According to r²SCAN's bands and phonons, by Fröhlich's formula, HgBeTe₂ (space group No. 122) has a larger of the electron and hole Fröhlich coupling constants, using r2SCAN phonons of 0.9. At the r²SCAN's bands and phonons, by Fröhlich's formula level, β-B₂O₃ shows a larger of the electron and hole Fröhlich coupling constants, using r2SCAN phonons of 3.6.